First-principles data

Al$_4$CoGd$_2$Ge$_2$ (I4/mmm) by DFT (r2SCAN) -> shear elastic modulus 72 GPa, elastic modulus 172 GPa
Pt$_3$CrS$_4$O$_{16}$ (P$\bar{1}$) by DFT (r2SCAN) -> average volume per atom 14.5 Å³/atom
NdCu4Ag (F-43m) by DFT (r2SCAN) -> bulk modulus B 112 GPa
Zr2MoIn (P4/mmm) by DFT (r2SCAN) -> Wulff shape elongation 1, Wulff shape flatness 1.24, proportion of the equilibrium particle surface occupied by the dominant facet type 26 %, weighted surface energy of the Wulff shape 1.82 J/m^2, formation energy E$_f$ of 5 nm NPs 0.014 eV atom⁻¹, ECS sphericity 0.95